[HSE06] P21/c ZrO₂ with 6.25% of the cations replaced by In and 6.25% by Ta, σ = 0, single SQS configuration, Zr₂₈In₂Ta₂O₆₄ (remark: not checked against measurements): average high-frequency dielectric constant ε∞ = 4.53
[PBE0-D3(BJ)//ωB97X-D3(BJ)] electron-impact fragmentation of SiF₂(NH₃) gas into the anion SiF₂⁻ and the cation NH₃⁺ (remark: not checked against measurements): Eth (thermochemical, 0 K) = 10.29 eV
[HSE06 on r2SCAN geometries] amorphous indium gallium zinc oxide with an atomic ratio of In:Ga:Zn = 2:1:1, Zn atom (bonded to 4 O; 3.86 Å from the defect) at interstitial H (charge -1; as H on metal; nearest metals Ga at 1.6 Å, Zn at 2.4 Å, In at 2.7 Å, In at 3.3 Å and In at 3.3 Å) (remark: such values missed their lab check; a learned potential made the glass; usually not the lowest form at this charge): electric quadrupole interaction constant C_Q(⁶⁷Zn) = 28.6 MHz
[r2SCAN] Ge on Ga's site with added H near the interface of amorphous Al2O3 on amorphous InGa3Zn2O8, 2.1 Å into the amorphous InGa3Zn2O8 from interface 1 (remark: one site in one model; shallow levels aren't counted; includes a wider rearrangement of the stack): equilibrium charge state over the entire bandgap of amorphous InGa₃Zn₂O₈ = 2 e
[r2SCAN] amorphous indium gallium zinc oxide with an atomic ratio of In:Ga:Zn = 3:1:2, In atom (neighbours O at 2.03, 2.05, 2.17, 2.19 and 2.43 Å; H at 2.31 Å; nearest metal Zn at 2.91 Å; 2.31 Å from the defect) at interstitial H (charge 0; as H on metal; nearest metals Zn at 1.8 Å, In at 2.3 Å, In at 2.8 Å, Zn at 3.0 Å and Ga at 3.1 Å) (remark: a learned potential made the glass; the structure isn't a minimum in HSE06; this method's Ga and In couplings were 30 to 70% too small in two measured radicals; the isotropic part lacks core polarization; this form is never the stable one in HSE06): ¹¹⁵In Fermi contact hyperfine coupling = -143 MHz, principal hyperfine parameter Aii of ¹¹⁵In (smallest in magnitude) = -133 MHz, ¹¹⁵In hyperfine coupling tensor principal component (intermediate in magnitude) = -146 MHz, principal value of A(¹¹⁵In) with the largest magnitude = -150 MHz
[r2SCAN+rVV10] OH-terminated amorphous Al₂O₃ (7.2 OH nm⁻²), MoOCl4 adsorbed on a full inhibitor layer of butylphosphonic acid (bound by BuPO3H2 + OH* → PC4H10O3* + H2O; 5.4 per nm²), less one molecule per cell,, surface cell area 1.11 nm² (remark: one patch of a glass that a learned potential made; the reference layer relaxed to a lower form; the slab has a lower form): closest approach of the molecule's Cl to any inhibitor H atom = 2.42 Å, z-position of the precursor Mo relative to the top heavy atom of the undisturbed layer = -1.1 Å, Bader net charge of the adsorbate = -0.03 e
[r2SCAN+rVV10 on rescaled rev-vdW-DF2 geometries] one S atom filling a single Mo vacancy 1.1 Å beneath the Si-terminated (112) facet of tetragonal-phase MoSi₂, S moves off-site on relaxation (remark: the same calculation in rev-vdW-DF2 missed its lab check on pure metals; metastable, as the impurity lies lower away from the site): S_Mo defect formation energy with chemical potentials from gas-phase H₂S minus H₂ for S and the elemental solid for Mo = 2.36 eV, E_seg (vs. equivalent site 5.0 Å deep, negative when this site is preferred) = -2.96 eV
[r2SCAN+rVV10] fluorinated ZnO(10-10) in the wurtzite structure, 11.9×10¹⁴ F/cm², reaction Zn(NH2)* + F* → Zn vacancy + ZnF(NH2)(g) at a top Zn atom (originally bonded to 4 F and 1 O), 1.34 nm² supercell (remark: not checked against measurements; the surface is metastable, as it has a lower form): energy to desorb the etch product = 3.22 eV
[RPBE ΔSCF on r2SCAN+rVV10 geometries] bare Ru(0001) surface, C atom (bonded to H, 2 C and Hf; one of 5 alike) of intact adsorbed HfCp2Me2, 0.99 nm⁻² coverage (remark: its lab check passed, but had no case like this; at best metastable, as a reacted form is lower; a charge-transfer final state, so the main line may lie higher): C 1s XPS peak position on a Fermi-referenced binding-energy scale calibrated with one measured line = 285.18 eV
[PBEsol at r2SCAN's lattice] wurtzite GaN in P63mc, interstitial H next to interstitial N, charge 0, C1 symmetry, local vibrational mode: the highest of 8, mainly a stretch of N-H: harmonic vibrational frequency = 3100 cm⁻¹
[HSE06] w-AlN, antisite nitrogen on the aluminum sublattice (N_Al), charge -2, spin 1, about Cs symmetry, nucleus: Al with 4 N at 1.88 to 1.89 Å, 4.47 Å from the atom with the most spin, mean of 2 alike (remark: the isotropic part lacks core polarization): smallest-magnitude principal component of A(²⁷Al) = 2.04 MHz, principal ²⁷Al hyperfine coupling of second-largest magnitude = 2.10 MHz, ²⁷Al principal hyperfine constant Aii (largest in magnitude) = 3.20 MHz
[HSE06] beta-Si3N4 in P63/m, O on N's site next to P on Si's site, charge +1, spin 1/2, on the N site with 3 Si at a mean 1.73 Å, about Cs symmetry, nucleus: Si with 4 N at 1.72 to 1.78 Å, 3.07 Å from the atom with the most spin, mean of 2 alike (remark: this charge is never the stable one): spin-up minus spin-down electron count in the atom's Voronoi cell = 0.008 electrons, s-projected spin magnetization within the atom's PAW sphere = 0.001 electrons, PAW-sphere p spin population of the atom = 0.002 electrons, d contribution to the site's PAW-sphere spin magnetisation = 0.002 electrons
[r2SCAN] amorphous indium gallium zinc oxide with an atomic ratio of In:Ga:Zn = 1:2:1, Ga atom (bonded to 5 O; 3.87 Å from the defect) at an O vacancy holding two H (charge 0; as two H on metals; the missing O was bonded to 3 In; nearest metals In at 2.1 Å, In at 2.1 Å, In at 2.1 Å, Ga at 3.2 Å and Zn at 3.7 Å) (remark: such values missed their lab check; a learned potential made the glass): ⁷¹Ga C_Q = -10.1 MHz, η (EFG) = 0.59
[ωB97M-V//ωB97X-D3(BJ)] gas-phase dissociation SnMe3(OSiMe3) → SnMe2(OSiMe3) + CH3 (remark: not checked against measurements): D_0 = 2.97 eV
[HSE06 on r2SCAN geometries] amorphous InGaZnO₄ generated with a cooling rate of 3 K/ps, O atom (bonded to 2 In and 1 Ga at 1.88 to 2.19 Å), defect-free, melt-quenched sample 7 (remark: such values missed their lab check; a learned potential made the glass; the sign means little, as η is near 1): ¹⁷O NMR quadrupolar coupling parameter C_Q = -5.52 MHz
[ωB97X-D3(BJ)] gaseous GaH3, name: gallium trihydride: Hirshfeld atomic charge of Ga = 0.39 e, Hirshfeld partial charge on each hydrogen atom = -0.13 e
[r2SCAN] TaC in No. 225, solute Mn atoms, chemical potentials bounded by the elemental phases or spontaneous vacancy formation, competing compounds not considered (remark: this method missed its lab check): equilibrium activation energy for diffusion by the C vacancy mechanism, relative to its most stable site (Ta-rich limit) = 5.78 eV, activation energy for C-vacancy-mediated diffusion at equilibrium under C-rich conditions, referenced to the most stable site = 7.67 eV
[RPBE//rev-vdW-DF2] MoOBr₃(a) → MoBr₃(a) + O(a) on the Mo(110) facet (remark: a reactant or product has no intact minimum; further bonds break past the saddle): forward barrier Ea,fwd, referenced to the adsorbed reactant = 0.64 eV
[RPBE-D3//r2SCAN+rVV10] MeCHO adsorbed on dried amorphous SiO2, with strained, exposed Si and 1.4 free OH per nm², coverage 0.69 per nm², reacted: its O on 1 Si, 1 of its C on 1 O, inserted into a surface bond, and in the surface 1 Si-O bond opened (remark: the same calculation in r2SCAN+rVV10 missed its lab check; one small patch, and a learned potential made the glass; the surface is metastable, as it has a lower form; other products may be lower): ΔE_ads, reactive, from the gas phase (exothermic < 0) = -1.95 eV
[LDA] Sn-substituted perovskite CaTiO₃ (2 Sn on Ti sites per 8 formula units), single stress-free SQS, space group P21, pseudocubic axes a ≤ b ≤ c, single-domain response at 0 K and constant strain (remark: the same calculation in r2SCAN+rVV10 missed its lab check; functionals disagree over twofold along one direction; the cell is polar, so this may be a frozen ferroelectric's response; r2SCAN+rVV10 overestimates undoped CaTiO3's permittivity): minimum principal static relative permittivity = 164, middle eigenvalue of ε_static = 202, largest eigenvalue of the static dielectric tensor = 403
[r2SCAN] amorphous InGaO_x (In/Ga = 3/1), 10 O atoms (those within 4 Å of the defect) at interstitial H (charge -1; as H on metal; nearest metals In at 1.9 Å, In at 2.0 Å, Ga at 2.8 Å, Ga at 3.2 Å and In at 3.4 Å) (remark: not checked against measurements; a learned potential made the glass; usually not the lowest form at this charge; without the cell's charged background, about 0.2 eV higher per unit of positive charge): initial-state contribution to the mean oxygen 1s binding-energy shift from the same atoms in the absence of the defect = -0.15 eV
[r2SCAN] Ta in No. 229, (112)[-1-11] shear at a constant hydrostatic pressure of 8 GPa, other stress components relaxed, stress and strain relative to the hydrostatic state: strain enthalpy at 1.4% shear strain = 0.7 meV atom⁻¹, strain enthalpy at 3.5% shear strain = 4.3 meV atom⁻¹, strain enthalpy at 7% shear strain = 16.8 meV atom⁻¹, strain enthalpy at 10.5% shear strain = 36.6 meV atom⁻¹, strain enthalpy at 14% shear strain = 60.5 meV atom⁻¹
[HSE06 (partly with r2SCAN force constants) + T-matrix and Boltzmann transport] zinc-blende BN, nickel interstitial defect (Niᵢ), defect conc. 1E20/cm3, q = +2, 2 unpaired e⁻, excl. free-carrier scattering (remark: the same calculation in r2SCAN missed its lab check on dopants that give free carriers; the defect's scattering is probably a little low; leaves out scattering by the defect's spin or reorientation): lattice thermal conductivity suppression (1 − κL/κL,0) at room temperature = 70 %, additional thermal resistivity at room temperature = 2.5 m K/kW
[PBE0-D3(BJ)//ωB97X-D3(BJ)] N atom loss from gaseous HN₃ to form N₂H, parent molecule: hydrazoic acid (remark: not checked against measurements): D_0 = 4.57 eV